DFT results

bixbyite In2O3 in Ia-3, N on O's site next to Sn on In's site, charge +1, spin 1/2, on the In site with 6 O at a mean 2.18 Å, about C1 symmetry, nucleus: In with 5 O at 2.16 to 2.23 Å and 1 N at 2.17 Å, 2.17 Å from the atom with the most spin
functional: DD-PBE0 on HSE06 geometries
remark: the isotropic part lacks core polarization
isotropic ¹¹⁵In hyperfine coupling a: -163 MHz
axial ¹¹⁵In hyperfine coupling b (A∥ = a + 2b): -0.84 MHz

InGaZnO$_4$ in P2/m, No. 10, Re incorporated on the Ga sublattice, Ga and Zn ordered in rows, charge +1, spin 3/2, about C1 symmetry, nucleus: In with 6 O at 2.14 to 2.24 Å, 3.64 Å from the atom with the most spin
functional: PBEsol on HSE06 geometries
remark: the isotropic part lacks core polarization
isotropic ¹¹⁵In hyperfine coupling a: 53.5 MHz
axial ¹¹⁵In hyperfine coupling b (A∥ = a + 2b): 1.70 MHz